Compound  Space group  System  Functional  Remark  WF [eV]
NbNi2Al  P63/mmc  (11-20) surface, 10.0 Å film  PBEsol  -  4.7
Hf5Zn  P4/mmm, #123  (110) surface, film 6.7 angstroms in thickness  PBEsol  -  4.2
HfAuIn  P-6m2, #187  (11-20) surface, film 7.0 angstroms in thickness  r2SCAN  -  4.4
Fe2Co2Ge  -  slab model of the (0001) surface, about 12 Å thick, orientation given in the ordered crystal's axes, with manganese in place of the outermost iron  LDA  -  4.2
V2MoMn  Fm-3m, #225  (110) surface, film 6.2 angstroms in thickness  optB86b-vdW  -  4.9
AuSnSb  P2_13, #198  (001) surface, film 6.6 angstroms in thickness  PBEsol  doubtful: the cells may differ in a second way, such as a distortion that only some of them made, so their differences needn't come from the stated change  4.3
Ti3Pd2  P4/mmm  (110) surface, 6.0 Å film  HSE06  -  3.8
FePd2Ni5  I4/mmm  (100) surface, 7.3 Å film  HSE06  -  4.5
Hf5CN4  I4/mmm, #139  (001) surface, film 11.3 angstroms in thickness  N12  -  1.8
Ba3Pd2Ge4  -  (110) film, about 8 Å thick (on the ordered crystal's own axes), with Zn for the outermost Pd  PBEsol  -  3.1
Pt5Pd3  P4/mmm, #123  (110) surface, film 9.8 angstroms in thickness  BEEF-vdW  -  5.6
TiOCl  Pmmn, #59  two-dimensional (2D) nanosheet, number of layers: 2  rev-vdW-DF2  -  5.4